Simulation summary

Zr replacing vanadium in 1T-vanadium diselenide (1 out of 9) was studied in PBEsol+DMFT (remark: not the ground state), where its largest paramagnetic-state d-shell local moment at long times equals 0.653 μB and its largest instantaneous d-shell moment m_inst equals 1.972 μB. A neutral Cs vacancy in cubic caesium cadmium chloride (space group Pm-3m) (supercell size: 40 atoms) was studied in GGA-PBEsol, where its maximum local spin moment equals 0.032 μB. The (110) surface of Zr3Pd5 (space group P4/mmm) (7.3 Å film) was studied in r²SCAN, where its calculated bandgap equals 0.00 eV. Within r²SCAN, a neutral Zn-on-Tl antisite defect in LiSe2TlZn (space group C2/m) (supercell size: 30 atoms) is found to have an average nearest-neighbor outward relaxation at the defect site of -0.006 Å and a largest atomic shift in the host crystal of 0.449 Å. Within BEEF-vdW, Al2GaInMg2O8 (space group Cm) (remark: doubtful: it includes the strain energy of another functional's geometry) is found to have an excess enthalpy over a mechanical mixture of R3m Mg2GaAl3O8 and R3m Mg2GaIn3O8 of 43.45 meV per atom. PtSTe (space group C2/m) was studied in BEEF-vdW, where its near-Fermi-level density of states (DOS, window half-width ≈ 0.4 eV) equals 0.293 states/eV per atom. Within GGA-PBEsol, a neutral Al-on-Ag antisite (next to 8 Ag and 4 Al) in AgAl (space group C2/m) (24-atom cell, Ag-rich) is found to have a formation energy E_f of 0.50 eV. Within r²SCAN, the (110) facet of Cu2Ti3 (space group I4/mmm) (film thickness 8.7 Å) is found to have an average nearest-neighbor distance of 2.557 Å, a vertical distance between the film's topmost and bottommost nuclei of 6.488 Å and a closest atom–atom distance of 2.504 Å.